Simulation summary

ωB97M-V//ωB97X-D3(BJ) run on the gas-phase dissociation Ir(allyl)(CO)3⁺ → Ir(allyl)(CO)2 + CO⁺ (remark: not checked against measurements) finished: fragmentation energy at 0 K = 7.50 eV
ωB97M-V//ωB97X-D3(BJ) run on the gas-phase dissociation HfCp2(OMe)2⁻ → HfCp(OMe)2⁻ + Cp (remark: not checked against measurements; more diffuse functions might bind the anion more; the ion is at best metastable) finished: fragmentation energy at 0 K = 3.31 eV
ωB97M-V//ωB97X-D3(BJ) run on SbH2(SH)⁻(g) → SbH2(g) + SH⁻(g) (remark: not checked against measurements) finished: fragmentation energy at 0 K = 0.70 eV
ωB97M-V//ωB97X-D3(BJ) run on gas-phase dissociation Fe(C4H6)(CO)⁺ → Fe(CO)⁺ + 1,3-C4H6, ligand: butadiene (remark: not checked against measurements) finished: fragmentation energy at 0 K = 2.24 eV
ωB97M-V//ωB97X-D3(BJ) run on the gas-phase dissociation GeCl2(OMe2)⁺ → GeCl2⁺ + Me2O (remark: not checked against measurements) finished: fragmentation energy at 0 K = 2.12 eV
ωB97M-V//ωB97X-D3(BJ) run on gas-phase dissociation Me2NNH2⁺ → (CH3)2NNH⁺ + H, parent molecule: 1,1-dimethylhydrazine (remark: not checked against measurements) finished: fragmentation energy at 0 K = 2.71 eV
ωB97M-V//ωB97X-D3(BJ) run on gas-phase dissociation BMe2(OMe)⁺ → BMe2⁺ + OCH3 (remark: not checked against measurements) finished: fragmentation energy at 0 K = 2.15 eV
ωB97M-V//ωB97X-D3(BJ) run on gas-phase dissociation Ir(acac)(chd)⁺ → Ir(acac)⁺ + chd, acac: acetylacetonato, chd: 1,3-cyclohexadiene (remark: not checked against measurements) finished: fragmentation energy at 0 K = 4.15 eV
ωB97M-V//ωB97X-D3(BJ) run on unimolecular decomposition of the free MnI(CO)5 cation to I + Mn(CO)5⁺ (remark: not checked against measurements; far from the other functionals; the double hybrid and the other functionals disagree) finished: fragmentation energy at 0 K = 1.28 eV
ωB97M-V//ωB97X-D3(BJ) run on gas-phase dissociation WO2(OMe)2⁺ → WO(OMe)2 + O⁺ (remark: not checked against measurements) finished: fragmentation energy at 0 K = 10.50 eV
ωB97M-V//ωB97X-D3(BJ) run on unimolecular decomposition of the free GaF3 cation to F + GaF2⁺ (remark: not checked against measurements; unsure, as CCSD(T) disagrees) finished: fragmentation energy at 0 K = 0.51 eV
ωB97M-V//ωB97X-D3(BJ) run on gas-phase dissociation GeCl2(NMe2)⁻ → GeCl2 + NMe2⁻ (remark: not checked against measurements) finished: fragmentation energy at 0 K = 3.78 eV
ωB97M-V//ωB97X-D3(BJ) run on gas-phase dissociation HfCl3(Me-amd)⁺ → HfCl3⁺ + Me-amd, Me-amd: N,N'-dimethylacetamidinato (remark: not checked against measurements) finished: fragmentation energy at 0 K = 4.69 eV
ωB97M-V//ωB97X-D3(BJ) run on gas-phase dissociation Mn(MeCp)⁺ → Mn⁺ + MeCp (remark: not checked against measurements) finished: fragmentation energy at 0 K = 3.13 eV
ωB97M-V//ωB97X-D3(BJ) run on gas-phase dissociation InCl3(OMe2)⁻ → InCl3⁻ + Me2O (remark: not checked against measurements) finished: fragmentation energy at 0 K = 0.15 eV
ωB97M-V//ωB97X-D3(BJ) run on I⁻ formation from gas-phase SiF2BrI⁻ by neutral loss of SiF2Br (remark: not checked against measurements) finished: fragmentation energy at 0 K = 1.45 eV